Simulation summary

α-cristobalite SiO2(101) with an F coverage of 4.9 nm⁻², ligand transfer F* + BCl3 → Cl* + BFCl2, which hands Cl to a top Si atom (originally bonded to 3 O and 1 F), surface area of 1.63 nm² per cell / transition-state theory on ωB97M-V//r2SCAN+rVV10 with a CCSD(T) cluster correction (remark: r2SCAN+rVV10 missed its lab check on barriers) / log10 of the reaction rate per free site (s⁻¹) from the gas at 1 Torr and 150 °C -14.7 / log10 of the reaction rate per free site (s⁻¹) from the gas at 1 Torr and 250 °C -11.7 / log10 of the reaction rate per free site (s⁻¹) from the gas at 1 Torr and 350 °C -9.7 / log10 of the rate constant (s⁻¹) from the adsorbed state at 150 °C -7.4 / log10 of the rate constant (s⁻¹) from the adsorbed state at 250 °C -3.9 / log10 of the rate constant (s⁻¹) from the adsorbed state at 350 °C -1.4
otherwise H-covered Si(001)-(2×1) with SB steps (rebonded), reaction Si3H8(g) → Si2H5* + SiH3* (dissociative adsorption) at the two atoms of the upper terrace's last dimer (bare Si and bare Si), A = 4.73 nm² per surface cell / transition-state theory on HSE06-D3(BJ)//r2SCAN+rVV10 (remark: r2SCAN+rVV10 missed its lab check on barriers) / log10 of the reaction rate per free site in s⁻¹ from the gas at 1 Torr and 400 °C 1.2 / log10 of the reaction rate per free site in s⁻¹ from the gas at 1 Torr and 600 °C 1.1 / log10 of the reaction rate per free site in s⁻¹ from the gas at 1 Torr and 800 °C 1.1 / log10 of the reaction rate per free site in s⁻¹ from the gas at 1 Torr and 1000 °C 1.1 / log10 of the rate constant in s⁻¹ from the adsorbed state at 400 °C 8.1 / log10 of the rate constant in s⁻¹ from the adsorbed state at 600 °C 9.0
β-Si3N4(0001) with 6.0 NH2 and 6.0 NH per nm², reaction Mo(CO)6 → Mo(CO)5* + CO (neutral ligand's displacement), 1.50 nm² cell / transition-state theory on rev-vdW-DF2//r2SCAN+rVV10 (remark: not checked against measurements) / log10 of the reaction rate per free site in s⁻¹ from the gas at 1 Torr and 100 °C -14.3 / log10 of the reaction rate per free site in s⁻¹ from the gas at 1 Torr and 200 °C -11.0 / log10 of the reaction rate per free site in s⁻¹ from the gas at 1 Torr and 300 °C -8.9 / log10 of the reaction rate per free site in s⁻¹ from the gas at 1 Torr and 400 °C -7.4 / log10 of the rate constant in s⁻¹ from the adsorbed state at 100 °C -6.2 / log10 of the rate constant in s⁻¹ from the adsorbed state at 200 °C -2.3
otherwise H-covered Si(001)-2×1, with one Ge atom just under the site, reaction Si2H6(g) → SiH3* + SiH3* (dissociative adsorption) at the two atoms of one dimer (bare Si and bare Si), 2.36 nm² cell / transition-state theory on r2SCAN+rVV10 (remark: this method missed its lab check on barriers) / log10 of the reaction rate per free site in s⁻¹ from the gas at 1 Torr and 400 °C 0.9 / log10 of the reaction rate per free site in s⁻¹ from the gas at 1 Torr and 600 °C 1.1 / log10 of the reaction rate per free site in s⁻¹ from the gas at 1 Torr and 800 °C 1.3 / log10 of the reaction rate per free site in s⁻¹ from the gas at 1 Torr and 1000 °C 1.4 / log10 of the rate constant in s⁻¹ from the adsorbed state at 400 °C 8.7 / log10 of the rate constant in s⁻¹ from the adsorbed state at 600 °C 9.6